First-principles data

Formula & Symmetry & Case & Functional & Remark & Result \\
\hline
Zr$_{3}$Fe$_{2}$Ir & P4/mmm & - & LDA & doubtful: it includes the strain energy of another functional's geometry & energy of formation -0.40 eV per atom \\
Tl$_{2}$MnSiSe$_{4}$ & I$\bar{4}$2m & (100) slab, slab thickness = 4.0 Å & PBEsol+SOC & not the ground state & net moment 0.62 μB per atom \\
TaWSSe$_{3}$ & P3m1 & neutral Ta vacancy (V$_\text{Ta}$) (next to 6 Se), 36-atom host supercell & r2SCAN+rVV10 & - & mean outward shift of the defect site's first shell of neighbours -0.056 Å; largest shift of a host atom 0.069 Å \\
rutile HfO$_{2}$ & - & (001) slab, slab thickness = 9.6 Å & r2SCAN & - & mean distance to the nearest neighbour 1.967 Å; distance between the film's outermost nuclei 8.085 Å; shortest distance between two atoms 1.923 Å \\
NbNi & P4/mmm & (101) slab, slab thickness = 13.2 Å & LDA & - & work function 4.89 eV \\
CaY$_{2}$SnN & P4/mmm & neutral Y-on-Ca antisite defect (Y$_\text{Ca}$), pure-element reservoirs, 30-atom supercell & HSE06 & doubtful: it includes the strain energy of another functional's geometry & defect formation energy -0.14 eV \\
Au$_{2}$LiPO$_{4}$ & I$\bar{4}$ & - & r2SCAN+D4 & - & energy of formation -1.37 eV per atom \\
Zr$_{6}$MoRh & I4/mmm & - & PET-OMAD-S (machine-learned potential) & - & volume 19.7 Å³ per atom \\
BaAg$_{2}$IrF$_{8}$ & P2/m & neutral F vacancy (V$_\text{F}$) (2-fold site), 36-atom host supercell & vdW-DF-cx & - & density of states within about 0.4 eV of the Fermi level 0.472 states/eV per atom; spin polarisation near the Fermi level -29.86 %; net spin moment of the cell 1.947 μB; largest spin moment on one atom 0.576 μB \\
HfPtPd$_{2}$ & Cmcm & neutral Hf vacancy (V$_\text{Hf}$), pure-element reservoirs, 32-atom supercell & PET-OMAD-S (machine-learned potential) & - & defect formation energy 4.99 eV \\
Mo4ReS9Te & Cm & - & SCAN+rVV10 & - & net moment 0.03 μB per atom \\
ScNi2Ga & Fm-3m & - & HSE12s & - & density of states within about 0.2 eV of the Fermi level 0.438 states/eV per atom; mean Fermi velocity 6.626 10⁵ m/s \\
CaNiPN & P4/nmm & (100) surface, 10.9 Å film & r2SCAN & - & density of states within about 0.2 eV of the Fermi level 0.355 states/eV per atom \\
VO & P4/nmm & (100) slab, slab thickness = 4.2 Å & r2SCAN+D3(BJ) & - & density of states within about 0.2 eV of the Fermi level 0.813 states/eV per atom \\
Ag$_{4}$Cu$_{3}$ & R$\bar{3}$m & - & rev-vdW-DF2 & - & density of states within about 0.4 eV of the Fermi level 0.280 states/eV per atom \\
RbCuO$_{2}$ & Cmcm & (100) slab, slab thickness = 9.7 Å & LDA & - & computed smallest direct gap 0.939 eV \\